Compound; Case; Functional; Remark; Reaction energy per molecule, averaged over the layer [eV]; Reaction energy of re-inserting the least stable molecule into the layer [eV]
a-HfO2 with a surface OH coverage of 6.7 per nm²; full inhibitor layer of (dimethylamino)trimethylsilane (bound by SiMe3(NMe2) + H* → SiC3H9* + C2H7N), supercell area 1.19 nm², surface density 2.5 molecules per nm²; optB88-vdW//r²SCAN+rVV10; "r2SCAN+rVV10 missed its lab check on layers' densities and losses; one patch of a glass that a learned potential made; sensitive to the site"; -0.97; -0.85
bare (0001) face of ruthenium; full inhibitor layer of N,N-dimethylaniline (bound by PhNMe2 → C8H10N* + ½ H2), supercell area 1.57 nm², surface density 1.9 molecules per nm²; optB88-vdW//r²SCAN+rVV10; r2SCAN+rVV10 missed its lab check on layers' densities and losses; -2.04; -1.54
bare (110) face of tungsten; full inhibitor layer of 1-hexyne (bound by BuCCH → C6H9* + ½ H2), supercell area 1.48 nm², surface density 5.4 molecules per nm²; optB88-vdW//r²SCAN+rVV10; "r2SCAN+rVV10 missed its lab check on layers' densities and losses; the full layer's count is a toss-up"; -3.51; -2.49
bare (111) face of copper; full inhibitor layer of benzoic acid (bound by PhCOOH → C7H5O2* + ½ H2), supercell area 1.48 nm², surface density 5.4 molecules per nm²; optB88-vdW//r²SCAN+rVV10; r2SCAN+rVV10 missed its lab check on layers' densities and losses; -1.03; -0.56
a-SiO2 with a surface OH coverage of 4.1 per nm²; full inhibitor layer of butylphosphonic acid (bound by BuPO3H2 + OH* → PC4H10O3* + H2O), supercell area 1.45 nm², surface density 3.4 molecules per nm²; optB88-vdW//r²SCAN+rVV10; "r2SCAN+rVV10 missed its lab check on layers' densities and losses; one patch of a glass that a learned potential made; the reference surface relaxed to a lower form; the slab has a lower form"; -0.87; -0.92
a-Al2O3 with a surface OH coverage of 7.2 per nm²; full inhibitor layer of hexanethiol (bound by HexSH + OH* → C6H13S* + H2O), supercell area 1.11 nm², surface density 4.5 molecules per nm²; r²SCAN+rVV10; "this method missed its lab check on layers' densities and losses; one patch of a glass that a learned potential made; the slab has a lower form"; -0.03; -0.07
amorphous Si3N4 with 4.3 NH2 and 4.3 NH per nm²; full inhibitor layer of benzotriazole (bound by benzotriazole + NH2* → C6H4N3* + NH3), 1.16 nm² cell, 3.4 molecules per nm²; rev-vdW-DF2//r²SCAN+rVV10; "r2SCAN+rVV10 missed its lab check on layers' densities and losses; one patch of a glass that a learned potential made; the slab has a lower form"; -0.28; -0.01
clean TiN(100) surface; full inhibitor layer of HCOOH (bound by HCOOH → CHO2* + ½ H2), supercell area 1.78 nm², surface density 5.6 molecules per nm²; optB88-vdW//r²SCAN+rVV10; "r2SCAN+rVV10 missed its lab check on layers' densities and losses; its electronic state is in doubt"; -2.37; -2.28
bare (110) face of molybdenum; full inhibitor layer of bis(dimethylamino)dimethylsilane (bound by SiMe2(NMe2)2 → SiC6H17N2* + ½ H2), supercell area 1.54 nm², surface density 2.0 molecules per nm²; rev-vdW-DF2//r²SCAN+rVV10; "r2SCAN+rVV10 missed its lab check on layers' densities and losses; the full layer is bonded otherwise than a lone molecule"; -1.24; -0.59